Task: estimate the PBEsol + SOC result for HfZr2B6 (space group P6/mmm, No. 191).
Answer: energy below which phonons contribute half of the electrical resistivity at 77 K 25 meV

Task: estimate the r2SCAN+rVV10 result for K2CuAs (space group Cmcm).
Answer: phonon free energy Fph(50 K) 21 meV per atom, phonon free energy Fph(100 K) 15 meV per atom, phonon free energy Fph(200 K) -12 meV per atom, phonon free energy Fph(298 K) -50 meV per atom, phonon free energy Fph(600 K) -210 meV per atom and phonon free energy Fph(1000 K) -484 meV per atom